Calculated properties

When the (11-20) surface of kotulskite (PdTe) (P63/mmc) (4.2 Å film) is calculated with DFT (LDA), the D(E) averaged from about 0.2 eV below to about 0.2 eV above E$_{F}$ is 1.157 states/eV per atom. We ran PET-MAD-S 1.6 (machine-learned potential) on tetragonal RhIr$_{3}$ (I4/mmm) and found that its formation energy from the elements is -0.01 eV/atom. When the (10-10) surface of MoN (P63/mmc) (4.9 Å film) is calculated with DFT-PBE, the WF is 4.22 eV. When MoN (phase not stated) is measured, the work function is 5.33 eV (capacitor top electrode material). When a neutral Li interstitial (Li$_\text{i}$) in LiNbO3-type lithium metatantalate (relative to the pure elements, supercell of 40 atoms) is calculated with DFT-PBEsol, the E$_{form}$ is -0.28 eV. When the (11$\bar{2}$0) face of WC-type niobium(III) nitride (8.7 Å thick film) is calculated with rev-vdW-DF2, the D(E) averaged from about 0.2 eV below to about 0.2 eV above E$_{F}$ is 0.554 states/eV per atom. We ran DFT-r2SCAN on InB3N2P2 (Cm) and found that its formation energy from the elements is -0.07 eV/atom. We ran HSE06@PBE on a 2D form of MoWSe$_{3}$Te (remark: doubtful) and found that its ionisation energy is 5.40 eV. When tetragonal Pb$_{2}$TeS (P4/mmm) is calculated with MACE-MPA-0 (machine-learned potential), the elastic Debye temperature θ$_{D}$ is 175.0 K. When ScMnO3 (P63cm) is calculated with DFT-PBEsol, the D(E) averaged from about 0.4 eV below to about 0.4 eV above E$_{F}$ is 0.139 states/eV per atom, the electron spin polarization in an energy window around E$_{F}$ is -3.37 % and the maximum site-projected spin moment is 3.459 Bohr magnetons. Experimentally, it has an ordered moment of 4 μB (hexagonal YMnO3 type, for Mn, approximate, neutron diffraction). We ran DFT-r2SCAN on the (1 0 0) face of lautite (CuAsS) (Pnma) (22.5 Å thick film) (remark: doubtful: the gap is so narrow that the bands may be crossed or inverted) and found that its calculated energy gap is 0.12 eV. When the (1 0 0) face of monoclinic Al$_{6}$Cu (C2/m) (16.8 Å thick film) is calculated with DFT-PBE, the D(E) averaged from about 0.2 eV below to about 0.2 eV above E$_{F}$ is 0.411 states/eV per atom. When the (1 1 0) face of indium monophosphide (12.5 Å thick film) is calculated with DFT-PBEsol, the electron affinity (EA) is 4.11 eV. In experiments on it, the electron affinity is 4.38 eV (single crystal, (110) face, photoelectric threshold minus gap). We ran PBEsol+D3(BJ) on a neutral In-on-P antisite (next to 3 Al and 1 In) in InAl2P3 (P3m1) (24-atom cell, from the pure elements) (remark: doubtful: it includes the strain energy of another functional's geometry) and found that its E$_{form}$ is 2.97 eV. When a neutral Li interstitial in RuAl2 (Fddd) (24-atom cell, Al-rich) is calculated with DFT-r2SCAN, the E$_{form}$ is 4.73 eV. We ran DFT-PBEsol on the (1 0 0) face of tetragonal WHfTe$_{8}$ (P422) (19.8 Å thick film) (remark: doubtful: it includes the strain energy of another functional's geometry) and found that its surface formation energy is 0.24 J m-2. We ran DFT-PBEsol on β-MoGe2 (I4/mmm) and found that its unit-cell edge length a is 3.297 angstrom, its lattice constant c is 8.190 angstrom, its ρ is 9.000 g/cm3, its mean nearest-neighbour distance is 2.666 angstrom and its shortest interatomic contact is 2.658 angstrom. Measurements on MoGe2 (I4/mmm) find a = 3.313, c = 8.195 Å (β, X-ray diffraction) and a density of 8.91 g/cm³ (β, MoSi2 type, calculated from X-ray cell).